We ran r²SCAN on stannite Cu2GeHgS4 (No. 121) and found that its calculated max. energy gap near EF is 0.317 eV and its calculated HOMO-LUMO gap is 0.317 eV. Experimentally, Cu2GeHgS4 (high-temperature orthorhombic, Pmn21) has a band gap of 1.6 eV. We ran optB86b-vdW on AuO3Sc (No. 65) and found that its calculated max. energy gap near EF is 0.731 eV and its calculated HOMO-LUMO gap is 0.731 eV. When Br10NiY6 (No. 2) is calculated with DD-RSH-CAM, the calculated max. energy gap near EF is 1.410 eV and the calculated HOMO-LUMO gap is 1.410 eV. When cubic CaF2 is calculated with GAM, the calculated max. energy gap near EF is 6.998 eV and the calculated HOMO-LUMO gap is 6.998 eV. As measured, CaF2 (Fm-3m) has a band gap of 12.1 eV. When a neutral yttrium antisite on the indium site (site 3 of 3) in In3N8Sc2Y3 (No. 8) (32-atom cell) is calculated with optB88-vdW, the calculated max. energy gap near EF is 1.001 eV and the calculated HOMO-LUMO gap is 1.001 eV. We ran r²SCAN on a lanthanum dopant on an yttrium site in F7SnY (No. 4) (1 in 4) and found that its calculated max. energy gap near EF is 5.893 eV and its calculated HOMO-LUMO gap is 5.893 eV. We ran PBEsol on a neutral cesium monovacancy in Br3CsK2 (No. 164) (24-atom cell) and found that its calculated max. energy gap near EF is 4.373 eV and its calculated HOMO-LUMO gap is 0.000 eV. When Ag3Cl16Cr3Rb6Se2 (No. 1) (far pair) is calculated with HSE06 (remark: doubtful), the calculated max. energy gap near EF is 1.242 eV, the calculated HOMO-LUMO gap is 1.242 eV, the M_tot per cell is 7 μB and the largest local spin magnetic moment μ_spin is 3.017 μB. We ran HSE06 on a neutral polonium monovacancy in zinc-blende PoZn (32-atom cell) and found that its calculated max. energy gap near EF is 1.024 eV and its calculated HOMO-LUMO gap is 1.024 eV. When a cobalt dopant on a boron site in BMg3N3 (No. 123) (1 in 8) is calculated with optB86b-vdW+SOC, the calculated max. energy gap near EF is 0.853 eV and the calculated HOMO-LUMO gap is 0.000 eV. We ran HSE06 on Hg substituting for Ag in RaAgSF (P4/nmm) (1 in 8) and found that its calculated max. energy gap near EF is 0.943 eV, its calculated HOMO-LUMO gap is 0.364 eV, its M_tot per cell is 1 μB and its largest local spin magnetic moment μ_spin is 0.239 μB. When a neutral mercury antisite on the cadmium site (site 4 of 4) in ordered Mg0.125Cd0.5Hg0.375S (No. 156) (48-atom cell) is calculated with DSH, the calculated max. energy gap near EF is 1.707 eV and the calculated HOMO-LUMO gap is 1.707 eV.